crystal, system, method, remark, "Zn 2p chemical shift in binding energy, referenced to the average of all Zn sites in the defect-free film [eV]"
underdense amorphous InGaZnO₄ of density 5.53 g/cm³, "Zn atom (with a share of the trapped electrons; neighbours O at 1.95, 2.23 and 2.27 Å; nearest metal Ga at 2.40 Å; 1.78 Å from the defect) at an O vacancy with one H 2.7 Å away (charge -1; as H on metal; the missing O was bonded to 1 Ga and 2 Zn; the metals nearest to the vacant site are Ga at 1.4 Å, Zn at 1.8 Å, Ga at 2.9 Å, Zn at 3.4 Å and Ga at 3.7 Å)", LAK ΔSCF on r2SCAN geometries, "not checked against measurements; a learned potential made the glass; metals trap two of the electrons, and in HSE06 such forms are almost never as stable as charge +1; without the cell's charged background, about 0.2 eV higher per unit of positive charge", 0.05